Computed values

Crystal & Space group & System & Functional & Remark & Result \\
\hline
VN & P$\bar{6}$m2, No. 187 & Cu dissolved, element-rich limits at μ$_{i}$ = μ$_{i}$(pure element) or where a vacancy formation energy reaches zero, other compounds neglected & PBEsol on r2SCAN geometries & not checked against measurements & V-rich equilibrium activation enthalpy of interstitial diffusion, with its most stable site as the zero of energy 7.11 eV; N-rich equilibrium activation enthalpy of interstitial diffusion, with its most stable site as the zero of energy 9.87 eV \\
TaN & P-6m2 & dissolved Si, rich limits set by the pure elements or spontaneous vacancies, ignoring other compounds & PBEsol on r2SCAN geometries & not checked against measurements & Ta-rich equilibrium activation enthalpy of interstitial diffusion, with its most stable site as the zero of energy 7.85 eV; N-rich equilibrium activation enthalpy of interstitial diffusion, with its most stable site as the zero of energy 10.15 eV \\
Ta$_{4}$N$_{3}$ & I4/mmm, No. 139 & Cu dissolved, ordered alloy, X-rich limits defined by the elements or vacancy instability, phase diagram restricted to this compound and its elements & DFT-r2SCAN & not checked against measurements; this route is in doubt & Ta-rich equilibrium activation enthalpy of interstitial diffusion, with its most stable site as the zero of energy 6.30 eV; N-rich equilibrium activation enthalpy of interstitial diffusion, with its most stable site as the zero of energy 6.58 eV \\
CoSi$_{2}$ & Fm$\bar{3}$m, No. 225 & Mo dissolved, element-rich limits at μ$_{i}$ = μ$_{i}$(pure element) or where a vacancy formation energy reaches zero, other compounds neglected & DFT-r2SCAN & not checked against measurements & Co-rich equilibrium activation enthalpy of interstitial diffusion, with its most stable site as the zero of energy 3.09 eV; Si-rich equilibrium activation enthalpy of interstitial diffusion, with its most stable site as the zero of energy 2.86 eV \\
WC & P$\bar{6}$m2, No. 187 & Ru dissolved, element-rich limits at μ$_{i}$ = μ$_{i}$(pure element) or where a vacancy formation energy reaches zero, other compounds neglected & DFT-r2SCAN & not checked against measurements & W-rich equilibrium activation enthalpy of interstitial diffusion, with its most stable site as the zero of energy 10.68 eV; C-rich equilibrium activation enthalpy of interstitial diffusion, with its most stable site as the zero of energy 11.14 eV \\
HfN & Fm$\bar{3}$m, No. 225 & Ti dissolved, element-rich limits at μ$_{i}$ = μ$_{i}$(pure element) or where a vacancy formation energy reaches zero, other compounds neglected & optB86b-vdW on r2SCAN geometries & not checked against measurements & Hf-rich equilibrium activation enthalpy of interstitial diffusion, with its most stable site as the zero of energy 9.99 eV; N-rich equilibrium activation enthalpy of interstitial diffusion, with its most stable site as the zero of energy 11.65 eV \\
WN & Pm$\bar{3}$m, No. 221 & Ru dissolved, element-rich limits at μ$_{i}$ = μ$_{i}$(pure element) or where a vacancy formation energy reaches zero, other compounds neglected & DFT-r2SCAN & not checked against measurements; this route is in doubt & W-rich equilibrium activation enthalpy of interstitial diffusion, with its most stable site as the zero of energy 5.33 eV; N-rich equilibrium activation enthalpy of interstitial diffusion, with its most stable site as the zero of energy 6.29 eV \\
WSi2 & I4/mmm & dissolved Al, rich limits set by the pure elements or spontaneous vacancies, ignoring other compounds & PBEsol on r2SCAN geometries & not checked against measurements; may not be converged with the cell's size; this route is in doubt & W-rich equilibrium activation enthalpy of interstitial diffusion, with its most stable site as the zero of energy 7.40 eV; Si-rich equilibrium activation enthalpy of interstitial diffusion, with its most stable site as the zero of energy 6.73 eV \\
MoSi$_{2}$ & I4/mmm, No. 139 & W dissolved, element-rich limits at μ$_{i}$ = μ$_{i}$(pure element) or where a vacancy formation energy reaches zero, other compounds neglected & DFT-r2SCAN & not checked against measurements; may not be converged with the cell's size; this route is in doubt & Mo-rich equilibrium activation enthalpy of interstitial diffusion, with its most stable site as the zero of energy 8.99 eV; Si-rich equilibrium activation enthalpy of interstitial diffusion, with its most stable site as the zero of energy 10.40 eV \\
Mo$_{2}$C & Pbcn, No. 60 & W dissolved, element-rich limits at μ$_{i}$ = μ$_{i}$(pure element) or where a vacancy formation energy reaches zero, other compounds neglected & DFT-r2SCAN & not checked against measurements; this route is in doubt & Mo-rich equilibrium activation enthalpy of interstitial diffusion, with its most stable site as the zero of energy 6.90 eV; C-rich equilibrium activation enthalpy of interstitial diffusion, with its most stable site as the zero of energy 7.16 eV \\
TiB$_{2}$ & P6/mmm, No. 191 & Ru dissolved, element-rich limits at μ$_{i}$ = μ$_{i}$(pure element) or where a vacancy formation energy reaches zero, other compounds neglected & RPBE on r2SCAN geometries & not checked against measurements; may not be converged with the cell's size; this route is in doubt & Ti-rich equilibrium activation enthalpy of interstitial diffusion, with its most stable site as the zero of energy 7.01 eV; B-rich equilibrium activation enthalpy of interstitial diffusion, with its most stable site as the zero of energy 10.12 eV \\
TaC & Fm$\bar{3}$m, No. 225 & Au dissolved, element-rich limits at μ$_{i}$ = μ$_{i}$(pure element) or where a vacancy formation energy reaches zero, other compounds neglected & RPBE on r2SCAN geometries & not checked against measurements & Ta-rich equilibrium activation enthalpy of interstitial diffusion, with its most stable site as the zero of energy 8.40 eV; C-rich equilibrium activation enthalpy of interstitial diffusion, with its most stable site as the zero of energy 8.02 eV \\